{"compound": "Pb2Sn2SSe3", "space_group": "P4mm", "system": "(110) surface, 14.9 Å thick film", "method": "DFT-LDA", "EA [eV]": 4.02}
{"compound": "K2BC3N3", "space_group": "Fdd2", "system": "(010) surface, 13.3 Å film", "method": "HLE17", "EA [eV]": 2.21}
{"compound": "AgNi2GaF8", "space_group": "Cmmm", "system": "(010) surface, 10.1 Å film", "method": "HSE06 hybrid DFT", "EA [eV]": 3.96}
{"compound": "Ga3NPSb", "space_group": "Cm", "system": "(010) surface, 7.5 Å thick film", "method": "DFT-LDA", "EA [eV]": 3.95}
{"compound": "SrBeAsH", "space_group": "P3m1", "system": "(11-20) surface, 9.9 Å film", "method": "PBEsol+D3(BJ)", "EA [eV]": 2.91}
{"compound": "Ge5SSe3Te", "space_group": "R3m", "system": "(11-20) surface, 7.9 Å thick film", "method": "BLYP", "EA [eV]": 3.65}
{"compound": "NaMoO3F", "space_group": "P21/m", "system": "(010) surface, 3.7 Å thick film", "method": "DFT-LDA", "EA [eV]": 4.55}
{"compound": "Sr2ZnNAs", "space_group": "P21/m", "system": "(100) surface, 19.5 Å thick film", "method": "PBEsol+U", "EA [eV]": 1.77}
{"compound": "Cs2HOCl", "system": "(010)-oriented slab, about 9 Å thick, orientation given in the ordered crystal's axes, with potassium in place of the outermost cesium", "method": "HISS", "EA [eV]": 1.10}
{"compound": "Ga4AlAs4Sb", "space_group": "R3m", "system": "(11-20) surface, 4.1 Å film", "method": "optPBE-vdW", "EA [eV]": 3.87}
{"compound": "GeSi2", "space_group": "Pmna", "system": "(001) surface, slab thickness 5.5 Å, H-passivated", "method": "HSE06 hybrid DFT", "EA [eV]": 2.90}
{"compound": "Pb3SSe2", "space_group": "C2/c", "system": "(010) surface, 19.2 Å thick film", "method": "DFT (PBEsol)", "EA [eV]": 4.29}
{"compound": "HfZr2S6", "space_group": "P-3m1", "system": "(11-20) surface, 9.4 Å film", "method": "r2SCAN meta-GGA", "EA [eV]": 4.88}
{"compound": "MgY2GeO6", "space_group": "R-3", "system": "(11-20) surface, 8.1 Å thick film", "method": "r2SCAN+rVV10", "EA [eV]": 2.71}
{"compound": "trigonal bismuth trifluoride", "system": "(0001) surface, 10.7 Å thick film", "method": "PBEsol+D3", "EA [eV]": 3.53}
{"compound": "LiO2Cl", "system": "two-dimensional (2D) nanosheet", "method": "r2SCAN meta-GGA", "EA [eV]": 1.49}
{"compound": "KTlO2", "space_group": "R-3m", "system": "(11-20) surface, 5.2 Å thick film", "method": "LAK", "EA [eV]": 2.88}
{"compound": "As2O3", "system": "sheet", "method": "DFT-LDA", "EA [eV]": 2.51}
{"compound": "W2Mo3S9Se", "system": "two-dimensional (2D) nanosheet", "method": "r2SCAN+D3(BJ)-ATM", "remark": "doubtful", "EA [eV]": 4.15}
{"compound": "PuI3", "space_group": "Cmcm", "system": "sheet, 1 layer", "method": "LDA+U", "EA [eV]": 5.11}
{"compound": "RhTaO4", "space_group": "P2/c", "system": "(001) surface, 10.2 Å thick film", "method": "HSE06 hybrid DFT", "EA [eV]": 4.94}
{"compound": "Bi2OS2", "space_group": "C2/m", "system": "two-dimensional (2D) nanosheet, number of layers: 2", "method": "rVV10", "EA [eV]": 3.84}
{"compound": "Sc2Ge2Se5", "space_group": "Cm", "system": "(010) surface, 8.2 Å film", "method": "HSE06 hybrid DFT", "EA [eV]": 3.42}
{"compound": "Rb2KOCl", "space_group": "Cmcm", "system": "(110) surface, 3.9 Å film", "method": "DFT (PBEsol)", "EA [eV]": 1.11}
{"compound": "HgGaSbTe", "space_group": "R3m", "system": "(11-20) surface, 8.9 Å film", "method": "HSE06 hybrid DFT", "EA [eV]": 3.84}
{"compound": "WMoS2Te2", "system": "two-dimensional (2D) nanosheet", "method": "DFT (PBEsol)", "remark": "doubtful", "EA [eV]": 3.27}
{"compound": "BaCu2P4", "space_group": "Fddd", "system": "(010) surface, 7.5 Å thick film", "method": "DFT (PBEsol)", "EA [eV]": 3.28}
{"compound": "KCaBr3 (potassium calcium bromide)", "space_group": "R-3", "system": "(10-11) surface, 12.5 Å thick film", "method": "WC", "EA [eV]": 1.97}
{"compound": "Cd2OTe", "space_group": "I-42d", "system": "(110) surface, 8.2 Å thick film", "method": "DFT (PBEsol)", "EA [eV]": 4.61}
{"compound": "ordered WSe0.5Te1.5", "system": "Mo_W (next to 2 Se and 4 Te) in a sheet, substituted fraction x = 1/12", "method": "HSEsol", "remark": "doubtful", "EA [eV]": 3.78}
{"compound": "RbInP", "space_group": "C2/m", "system": "(010) surface, 8.3 Å thick film", "method": "optPBE-vdW", "EA [eV]": 2.32}
{"compound": "SrTaF7", "space_group": "P21/m", "system": "(010) surface, 14.4 Å thick film", "method": "MS-PBEl", "EA [eV]": 3.58}